DFT results

Calculations on a Si dangling bond (backed by three C) with Sb in place of the Si near the interface of SiO2 on the polar faces of 4H-SiC (0.8 Å into the 4H-SiC from interface 1, the Si face, (0001), of 4H-SiC against SiO2) with DFT (r2SCAN) (remark: one site in one model; shallow levels aren't counted) yield a q(EF = E_VBM), 4H-SiC of 1 e and a most stable charge state when EF lies at the CBM of 4H-SiC of 0.00 e.